Computed values

Calculations on neutral oxygen in an interstitial position in trigonal C3Ge3Si2 (space group P3m1) (32 atoms/cell) with PBE yield a N(E) within ~0.4 eV of EF of 0.116 states/eV per atom.
Calculations on hexagonal AgCo (space group P-6m2) with PBE yield a N(E) within ~0.4 eV of EF of 0.927 states/eV per atom, a spin polarization around the Fermi energy of -69.62 % and a maximum atom-resolved spin moment of 1.719 μB.
With PBEsol, we obtain for cubic Ga3Lu (space group Pm-3m) (remark: doubtful: the k-mesh, or the interpolation on it, may be too coarse) a N(E) within ~0.4 eV of EF of 0.348 states/eV per atom.
Calculations on a neutral Pd vacancy (14-fold site) in Al2Pd3 (space group I4/mmm) (25-atom cell) with r²SCAN yield a N(E) within ~0.4 eV of EF of 0.321 states/eV per atom.
With r²SCAN, we obtain for a neutral vacancy on the tin sublattice (site 2 of 2) in monoclinic AuPdSn8 (space group C2) (30 atoms/cell) a N(E) within ~0.4 eV of EF of 0.424 states/eV per atom.
With PBEsol, we obtain for Ag substituting for Co in PtCoO2 (space group R-3m) (1 in 7) a N(E) within ~0.4 eV of EF of 0.426 states/eV per atom, a spin polarization around the Fermi energy of -5.52 %, a total spin magnetic moment of the cell of 1.625 μB and a maximum atom-resolved spin moment of 0.430 μB.
Calculations on a substitutional titanium impurity at the hafnium site in rhombohedral C5HfTa4 (space group R-3m) (1 out of 4) with r²SCAN+D3(BJ) yield a N(E) within ~0.4 eV of EF of 0.278 states/eV per atom.
Calculations on a substitutional nitrogen impurity at the oxygen site (next to 1 Ir) in tetragonal Ba2IrO4 (space group I4/mmm) (1 out of 20) with PBE yield a N(E) within ~0.4 eV of EF of 0.462 states/eV per atom.
Calculations on monoclinic ordered PdSe0.5S1.5 (space group Pc) with rev-vdW-DF2 (remark: doubtful: it relaxed to a cell whose proportions differ from the given one's by over 8%) yield a N(E) within ~0.4 eV of EF of 0.343 states/eV per atom.
Calculations on a substitutional germanium impurity at the arsenic site in trigonal AsGa4N3 (space group P3m1) (1 out of 4) with PBEsol yield a N(E) within ~0.4 eV of EF of 0.096 states/eV per atom.
Calculations on Pt9AuHg2P2 (space group Cmmm) (middle pair) with PBEsol yield a N(E) within ~0.4 eV of EF of 0.350 states/eV per atom and a pair interaction energy E_int (negative values indicate attraction) of 0.033 eV.
With r²SCAN, we obtain for orthorhombic Al8MoTi3 (space group Imm2) a N(E) within ~0.4 eV of EF of 0.513 states/eV per atom.